r2SCAN+rVV10 gives a ferroelectric o-phase (Pca21) Hf0.5Zr0.5O2 (111) layer between two grounded Ru (0001) contacts (6 cation planes thick, ordered alloy, hcp Ru strained to fit the film, abrupt single-domain model, polarization counted from cubic fluorite, with Mo in place of all the outermost cations and 1 O added for each outermost cation at its top interface, polarized away from the top interface, at the interface that the polarization points toward) (remark: not checked against measurements) a density of atomic contacts across the interface between film-side Hf and electrode-side Ru of 13.3 per nm², a minimum Hf(film)–Ru(electrode) interatomic distance d_min of 3.02 Å and a ⟨d⟩ of Hf(film)–Ru(electrode) contacts of 3.33 Å.